Simulation summary

NaIrF6 (space group No. 148), +1.5% uniaxial deformation along [1-100] / r²SCAN (remark: doubtful: the cells may be in different spin or electronic states, so their differences needn't come from the stated change) / shortest F–neighbor distance in the first coordination shell: 1.880 Å / longest F bond length in the first coordination shell: 1.905 Å / ⟨ε⊥⟩: -0.020 %
Ca2AlF8 (space group No. 12) / r²SCAN / shortest F–neighbor distance in the first coordination shell: 1.779 Å / longest F bond length in the first coordination shell: 2.373 Å
YLu2F3Br6 (space group No. 12) / r2SCAN+D3(BJ) / shortest F–neighbor distance in the first coordination shell: 2.117 Å / longest F bond length in the first coordination shell: 2.154 Å